Calculated properties

Calculations on tetragonal lead titanate with MPB, on r2SCAN with the gap of HSE06 yield a short-wavelength limit of anomalous group-velocity dispersion in a waveguide of 595 nm. With r2SCAN+rVV10, we obtain for GeSeS in P21/c a r2SCAN phonon thermal conductivity in the a direction at 300 K from Boltzmann transport theory of 1.15 W/(m·K), a b-axis κ_l at T = 300 K obtained by solving the BTE with the r²SCAN functional of 2.28 W/(m·K), a c-axis lattice thermal conductivity at 300 K from the Boltzmann transport equation with r2SCAN of 4.10 W/(m·K), a mean free path above which phonons carry half of the heat at 300 K (Boltzmann transport, r²SCAN) of 28.8 nm, a r2SCAN-BTE orientationally averaged lattice thermal conductivity at 300 K in the isotopically pure limit of 2.56 W/(m·K) and a 4ph scattering rate Γ_4ph normalised by the total rate for heat-carrying modes at 300 K (BTE with r2SCAN force constants) of 11.5 %. Calculations on Cu8Be in I4/mmm with r²SCAN yield an E_f of 0.0 eV per atom. With r2SCANh, we obtain for BaZr6O13 in No. 2 a calculated energy gap of 5.3 eV. With r2SCAN+rVV10, we obtain for MgZr5N6 in No. 164 a plasma energy (minimum over polarisation directions) of 2.82 eV, an ω_p,mid/ω_p,max (principal values) of 1, a flat-surface solar absorptance of 23 %, a visible light transmittance of a film 10 nm thick of 83 %, a localised surface plasmon Q factor (−ε_1/ε_2) for 633 nm light of 11.46 and a 633 nm reflectivity of 94 %. With r2SCAN+rVV10, we obtain for HgPb2Sb2 in No. 166 an E_f of 0.1 eV per atom. Calculations on Li6Hg3In in No. 11 with r²SCAN yield a modulus of rigidity of 18 GPa and a tensile modulus of 47 GPa. With r2SCANh, we obtain for W2As2O9 in No. 64 a high-frequency dielectric constant of 4.54, a wavenumber of the lowest optical phonon at the Γ point of 38 cm^-1 and a highest zone-centre phonon wavenumber with the longitudinal-optical (LO) correction of 1014 cm^-1. In the lab, Sr2Si3 (phase not stated) shows a density of 3.197 g/cm³ (X-ray). Calculations on Sr2Si3 in No. 63 with r²SCAN yield a density of 3.50 g/cm3, an energy relative to competing phases of 22 meV per atom, a cohesive energy E_c of 3.97 eV per atom and a density of states at the Fermi level of 0.42 per eV per atom. With r2SCAN+U, we obtain for CrTiO4(SO4) in P3 a calculated smallest valence-to-conduction band separation at the same k-point of 2.39 eV. Calculations on SrBi2O6 in No. 162 with HSE06 yield a calculated smallest valence-to-conduction band separation at the same k-point of 2.91 eV. Calculations on Cu2CdSiTe2S2 in No. 42 with r²SCAN yield a density of 5.23 g/cm3, an energy relative to competing phases of 77 meV per atom and a cohesive energy E_c of 3.38 eV per atom. Calculations on sodium metathioborate in No. 167 with G₀W₀@r2SCAN yield a calculated E_g,dir − E_g (G0W0, no excitonic effects) of 0.02 eV. In experiments on Fe3Al (DO3, Fm-3m), the linear thermal expansion coefficient is 11.5 10⁻⁶/K (nominal Fe3Al, alloy listed with about 2.5 wt% Cr and 1 wt% Nb). With r²SCAN, we obtain for L12 Fe3Al in Pm-3m a r2SCAN full-QHA average linear CTE at 300 K of 11.7 ×10⁻⁶ K⁻¹ and a proportion of the positive part of the thermal expansion coefficient α at 300 K cancelled by phonons with Grüneisen parameter γ < 0, from the r2SCAN functional of 0.00 %. In the lab, Lu6Mn23 (Fm-3m) shows a saturation moment per atom of 0.317 μB. Calculations on Lu6Mn23 in No. 225 with r²SCAN yield a magnetization M of 1.2 μB/atom. Calculations on PbIn2O5 in Pnma (temperature: 300) with r²SCAN yield a c-axis lattice thermal conductivity at 300 K from the Boltzmann transport equation with r2SCAN of 1.16 W/(m·K). Calculations on the (110) surface of PrCu4Al in Cmmm with r²SCAN yield a γ_surf of 1.4 J/m2. Calculations on Sr2MnS3 in Pnma with r2SCAN+rVV10 yield a mean free path above which phonons carry half of the heat at 300 K (Boltzmann transport, r²SCAN) of 24.6 nm and a 4ph scattering rate Γ_4ph normalised by the total rate for heat-carrying modes at 300 K (BTE with r2SCAN force constants) of 7.1 %. Calculations on the (10-10) surface plane of BiAlTeO6 in No. 149 with r²SCAN yield a γ_surf of 1.1 J/m2. Calculations on the (01-12) surface of NdPa2O6 in P-3m1 with r2SCAN+rVV10 yield a vacuum work function of 2.5 eV. As measured, BeAl2O4 (Pnma) has a thermal conductivity of 0.23 W/(cm K) (olivine, single crystal). With Boltzmann equation in r2SCAN, we obtain for BeAl2O4 in Pnma a fraction of the phonon thermal conductivity carried by interband tunneling at 300 K (r2SCAN BTE) of 2.65 %, an anisotropy factor κ_lat(max)/κ_lat(min) at T = 300 K from the BTE with the r2SCAN meta-GGA of 1.70, a worst-direction phonon thermal conductivity k_ph at 300 K (Boltzmann transport, r2SCAN) of 20.23 W/(m·K), a mean relative phonon linewidth at 300 K (r2SCAN) of 0.6 % and a r2SCAN BTE lattice thermal conductivity at 300 K, averaged over x, y and z of 28.40 W/(m·K). Calculations on the (100) surface of LiSrSb in Pnma with r²SCAN yield a γ_surf of 0.7 J/m2. With Meep, on r2SCAN+rVV10, we obtain for In4Te3Se in No. 13 a wire grid polarizer contrast ratio at 193 nm of 9.8 dB and a 193 nm transmittance as a wire-grid polarizer of 23 %. With r²SCAN, we obtain for ZnGa2GeN4 in No. 121 a bulk modulus K of 192 GPa. With r²SCAN, we obtain for KNa2Sb in No. 225 an E_f of -0.6 eV per atom. Calculations on CaZn2P2 in P-3m1 with r²SCAN yield a bulk modulus K of 74 GPa. With PBEsol, we obtain for ZnAl5O8 in No. 216 a bulk modulus K of 192 GPa. Calculations on NiCoV4O12 in No. 1 with r2SCAN+U yield a density of 4.32 g/cm3 and an energy relative to competing phases of 2 meV per atom. With r²SCAN, we obtain for SrAg4Si2 in No. 65 an ω_p,mid/ω_p,max (principal values) of 0.80, a flat-surface solar absorptance of 38 %, a visible light transmittance of a film 10 nm thick of 40 %, a localised surface plasmon Q factor (−ε_1/ε_2) for 633 nm light of 0.41, a 633 nm reflectivity of 53 % and a difference in reflectivity between polarization directions at a wavelength of 633 nm of 40 points. With r2SCAN+rVV10, we obtain for CaIn2Bi in No. 99 an E_f of -0.5 eV per atom. Calculations on BaSn3S4 in P21/c (temperature: 900, bands: hse06, carriers: holes, doping: 19) with AMSET without the carriers' screening of phonons (r2SCAN's bands fitted to HSE06's, with spin-orbit coupling) yield a Seebeck coefficient calculated with AMSET at 900 K and a hole concentration of 10¹⁹ cm⁻³ of 441 uV/K, a p-type PF_max (AMSET, 900 K) of 3.4 μW/(cm K²), an AMSET best-axis power factor S²σ at optimal hole doping at 900 K of 7.0 μW/(cm K²), a thermoelectric power factor (PF) anisotropy ratio, best/worst axis, with hole doping optimized for the best axis (AMSET, T = 900 K) of 4.8 and a dimensionless figure of merit at 900 K, optimized over hole concentration, for an assumed phonon thermal conductivity of 0.27. Calculations on TaSe5 in Cmcm with r²SCAN yield an ω_p,mid/ω_p,max (principal values) of 0.85, a flat-surface solar absorptance of 55 %, a visible light transmittance of a film 10 nm thick of 56 %, a localised surface plasmon Q factor (−ε_1/ε_2) for 633 nm light of 0.00, a 633 nm reflectivity of 41 % and a difference in reflectivity between polarization directions at a wavelength of 633 nm of 28 points.